First-principles data

formula, space group, system, theory, remark, log10 of the argon solubility (atoms per host atom) at 100 °C, log10 of the argon solubility (atoms per host atom) at 400 °C, log10 of the argon solubility (atoms per host atom) at 800 °C
ZrN (zirconium nitride), "Fm-3m, no. 225", "Ar_i, Ar occupying the site of a dislodged N atom, at 1 bar Ar partial pressure, if no compound precipitates", DFT (r2SCAN), "not checked against measurements; the small cell strains the interstitial, raising its energy", -177.2, -101.1, -65.8
Pd (palladium), "Fm-3m, no. 225", "Ar bound to a monovacancy, p(Ar) = 1 bar, vacancies in thermal equilibrium, compound formation neglected", DFT (r2SCAN), "not checked against measurements; run without spin, though r2SCAN would give the crystal moments", -69.1, -41.2, -28.2